Simulation summary

Within DFT-r2SCAN, LiV2F6 (R3) (remark: the magnetic order is undecided) is found to have a largest atom-resolved magnetic moment of 1.96 Bohr magnetons, a μ0M of 0.56 T, a magnitude of the spin polarization at the Fermi level of 100 % and a lowest energy among non-FM spin configurations, referenced to FM of 4 meV per magnetic atom.

Within DFT-r2SCAN, LiMnF3 (Pm-3m) is found to have a formation energy from the elements of -2.66 eV atom⁻¹.

shandite Ni3Sn2S2 was studied in r2SCAN+rVV10, where its mass density equals 7.08 g cm⁻³, its signed distance to the hull of all other phases (positive above) equals 3 meV/atom, its cohesive energy (E_coh) equals 4.39 eV atom⁻¹ and its DOS at the Fermi level equals 0.40 per eV per atom. As measured, it has a density of 6.97 g/cm³ (rhombohedral, calculated from X-ray cell).

Within r2SCAN+U+rVV10, MnSiO3 (R-3, rhombohedral) is found to have a formation energy from the elements of -2.60 eV atom⁻¹. Experiment gives MnSiO3 (P-1) a formation enthalpy of -302.5 kcal/mol, or -2.624 eV/atom (298 K).